Crystal & Symmetry & System & Functional & Remark & Result \\
\hline
3C-silicon carbide & - & Ru incorporated on the Si sublattice, 3C polytype, charge +1, spin 1/2, about D2d symmetry, nucleus: C with 3 Si at 1.90 to 1.92 Å and 1 Ru at 1.96 Å, 1.96 Å from the atom with the most spin, mean of 4 alike & r2SCAN on HSE06 geometries & - & integrated spin magnetization in the atom's Voronoi volume 0.026 electrons \\
orthorhombic NiSi (nickel monosilicide) & Pnma, no. 62 & O-O pair (O off-centre on a vacant Ni site), MnP type structure, 96-site supercell, 2.50 Å apart, on lattice sites 2.65 Å apart, sharing no host neighbours, each O beside 3 Si & r2SCAN & not checked against measurements; may include binding to the vacancy beside O & binding energy (positive for attraction) 1.659 eV \\